{"formula": "tetragonal Ga2AlAsSb2", "sg": "I-4m2, No. 119", "xc": "r2SCAN", "computed band-gap energy [eV]": 0.00}
{"formula": "trigonal LaYCN2O2", "sg": "P3m1, No. 156", "case": "at 10 GPa", "xc": "GW (G0W0@PBE)", "computed band-gap energy [eV]": 5.07}
{"formula": "orthorhombic Na2Li4AsSb", "sg": "Pmm2, No. 25", "xc": "r2SCAN", "computed band-gap energy [eV]": 0.97}
{"formula": "trigonal SrMg2P2", "sg": "P-3m1, No. 164", "case": "+1.6% uniaxial strain along [0001]", "xc": "HSE06", "computed band-gap energy [eV]": 2.14}
{"formula": "β-mercury diiodide", "case": "at 2 GPa", "observed": "HgI2 (β, Cmc21) at ambient pressure: band gap 2.39 eV", "xc": "r2SCAN+rVV10", "computed band-gap energy [eV]": 1.75}
{"formula": "monoclinic WHfSi2", "sg": "P21/m, No. 11", "xc": "HSE12s", "computed band-gap energy [eV]": 0.00}
{"formula": "cubic K3LiO2", "sg": "Pn-3m, No. 224", "xc": "GW (G0W0@r2SCAN)", "computed band-gap energy [eV]": 3.05}
{"formula": "tetragonal Mg2ScSn", "sg": "P4/mmm, No. 123", "xc": "MVS", "computed band-gap energy [eV]": 0.00}